DFT results

Q: What does r2SCAN meta-GGA give for Sm5Ir2 (space group C2/c) (remark: 4f levels left out)?
A: The calculated band gap is 0.00 eV.

Task: estimate the r2SCAN meta-GGA result for La6RuIr2Pd (space group R3).
Answer: formation energy -0.60 eV/atom

Q: What does r2SCAN meta-GGA give for Sc2Zr (space group R32)?
A: The colour CIELAB (L*) is 79, the colour CIELAB (a*) is 3, the colour CIELAB (b*) is -2 and the colour CIELAB (C*) is 4.

Q: What does r2SCAN+rVV10 give for BaLaIr (space group P-3m1)?
A: The resistivity times mean free path along worst axis is 33.9 ×10⁻¹⁶ Ω m².

Q: What does r2SCAN meta-GGA give for MnNi4Sn (space group C2/m)?
A: The resistivity times mean free path along worst axis is 30.0 ×10⁻¹⁶ Ω m².

Task: estimate the r2SCAN meta-GGA result for YbPdSn (space group P-62m).
Answer: volume 21.6 Å³/atom

Task: estimate the r2SCAN meta-GGA result for HfZrNbPd (space group P4mm).
Answer: states at Fermi level with spin-orbit coupling 0.79 per eV per atom

Task: estimate the HSE06 hybrid DFT result for V2(HPO4)3(PO4) (space group P1).
Answer: sizes of the largest moments within atomic spheres (V) 0.79 μB

Task: estimate the r2SCAN+rVV10 result for NaC3H2O3N3·H2O (space group P-1).
Answer: hole mass (at 9° from [11−1]) 12 m_e, hole mass (at 10° from the normal to the bc plane) 20 m_e and hole mass (at 10° from [011]) 31 m_e

Task: estimate the r2SCAN meta-GGA result for Ca2RuZnN (space group P4/mmm).
Answer: nearest neighbours (Ru–N) 1.90 Å, nearest neighbours (Ca–N) 2.48 Å and nearest neighbours (Ca–Zn) 3.13 Å

Task: estimate the r2SCAN meta-GGA result for Cs2SrAs2O7 (space group C2/c).
Answer: mean Bader basin volume (Cs) 34.2 Å³, mean Bader basin volume (Sr) 17.6 Å³, mean Bader basin volume (As) 8.0 Å³ and mean Bader basin volume (O) 17.7 Å³

Task: estimate the r2SCAN meta-GGA result for Sr2LaNbN4 (space group Pmn2_1).
Answer: electron mass (along c) 0.60 m_e, electron mass (along b) 1.0 m_e and electron mass (along a) 1.6 m_e